First-principles data

With r²SCAN, we obtain for the recoil ejection of Cl from the surface of H-terminated Si(100)-(2×1) (initially one H per dimer atom) with 5.1 H atoms per nm² replaced by Cl (outermost Cl atom with 1 Cl-Si bond to the surface, recoil along the outward surface normal, 1.18 nm² cell, 0 K) (remark: Bader's method divides the host's own bonds unreliably) an average QTAIM charge of the Si atoms directly bonded to it before the impulse of 0.66 e.